First-principles data

Ge6HfSe8 [R-3] by B3LYP → theoretical minimum direct energy gap 2.276 eV
CrTa7 [Pmmm] by MACE-MPA-0 (machine-learned potential) → frequency of the lowest Γ-point optical mode (negative values denote imaginary frequencies) 68.95 cm^-1
Pt2Pd3 [I4/mmm] by EAM (force field) → frequency of the lowest Γ-point optical mode (negative values denote imaginary frequencies) 65.82 cm^-1
CoRh2 [C2/m] by DFT (r2SCAN) → magnetization M 1.2 μ_B/atom
AlPtCuRu [F-43m] by DFT (r2SCAN) (remark: doubtful) → density of states N(E) averaged over approximately E_F ± 0.2 eV 0.834 states/eV per atom, largest atomic spin magnetic moment 0.856 Bohr magnetons
IrIn3O6 [R-3] by hybrid DFT (HSE06) → theoretical minimum direct energy gap 1.489 eV
RhIrMoCo [Pmmm] by hybrid DFT (HSE06) (remark: without LO-TO splitting) → highest Γ-point phonon frequency 221 cm^-1
BaRu2SiP [I4mm], -3% uniaxial strain along [001] by DFT (PBEsol) → density of states N(E) averaged over approximately E_F ± 0.2 eV 0.377 states/eV per atom, E_strain 3.335 meV atom⁻¹, axial stress under uniaxial loading (tensile positive) -1.954 GPa
ZnSnPb5Se7 [R3m], at 6 GPa by DFT (r2SCAN) → unit-cell edge length a 4.132 angstrom, unit cell dimension c 71.33 angstrom, density 8.372 g/cm3, mean nearest-neighbor separation 2.908 angstrom, shortest Se–neighbor distance in the first coordination shell 2.697 angstrom, maximum distance from Se to its first-shell neighbors 3.005 angstrom
Mo2Ta4C3 [P3m1] by DFT (r2SCAN) → polycrystalline shear modulus in the Voigt-Reuss-Hill approximation 152.8 GPa, Young's modulus E in the Hill approximation 386.6 GPa, elastic stiffness constant C11 502.2 GPa, elastic stiffness constant C12 153.2 GPa, elastic stiffness constant C13 160.0 GPa, elastic stiffness constant C33 513.6 GPa
Zn3P2O8 [P-1], -1.5% uniaxial deformation along [010] by N12 → effective mass of electrons 0.46 m_0
Ni3CoSi4 [R3], (11-20) in-plane biaxial strain of +3% by DFT (r2SCAN) → theoretical band-gap energy 0.0 eV
ZnLiBN2 [I-4m2] by hybrid DFT (HSE06) → E_form -0.6 eV/atom
ordered PbSe0.8Te0.2 [P-6m2] by PET-OMat-S (machine-learned potential) → E_form -0.5 eV/atom
pyrite-type stannic oxide, +2.25% shear deformation between [110] and [001] by hybrid DFT (HSE06) → effective mass of electrons 0.19 m_0; vs expt.: unstrained SnO2 (P42/mnm): electron mass = 0.3 m_e (density-of-states)
ordered ZnS0.5Te0.5 [R3m] by hybrid DFT (HSE06) → theoretical band-gap energy 1.3 eV; vs expt.: ZnS0.5Te0.5 (alloy): band gap = 2.36 eV
RuCo2NiAl2 [P3m1], at 2.5 GPa by hybrid DFT (HSE06) → atomic volume 12 A^3/atom
Cu8NiCoPt4 [P2/m] by PBEsol+DMFT → theoretical band-gap energy 0.0 eV
Cu2Cd3Ca2 [C2/m], (001) in-plane biaxial strain of -0.8% by PET-OMat-S (machine-learned potential) → E_strain 0.597 meV atom⁻¹, half-trace of the in-plane stress tensor (compression negative) -0.551 GPa
Co5Ti3 [Cmmm], uniaxial ε_[001] = +1%, ε_⊥ = 0 by DFT (PBEsol) → density of states N(E) averaged over approximately E_F ± 0.2 eV 0.660 states/eV per atom, DOS spin polarization near E_F -17.15 %, largest atomic spin magnetic moment 0.465 Bohr magnetons, E_strain 0.617 meV atom⁻¹, axial stress under uniaxial loading (tensile positive) 3.078 GPa
Fe5Mn2Ti [I4/mmm] by DFT (PBEsol) (remark: doubtful: it relaxed to a cell whose proportions differ from the given one's by over 8%) → magnetization M 0.6 μ_B/atom
Ga2CoSr2O6 [C2/m] by PET-OMat-S (machine-learned potential) → frequency of the lowest Γ-point optical mode (negative values denote imaginary frequencies) -80.32 cm^-1
NbTi3C2N2 [R-3m] by PET-OMAD-S (machine-learned potential) → frequency of the lowest Γ-point optical mode (negative values denote imaginary frequencies) 147.6 cm^-1
CdPdLa2Sb2O2 [P-4m2] by DFT (r2SCAN) → density 7.244 g/cm3, mean nearest-neighbor separation 2.604 angstrom, unit-cell edge length a 4.159 angstrom, unit cell dimension c 10.23 angstrom, average of the 8 shortest interatomic distances from the Cd site 2.878 angstrom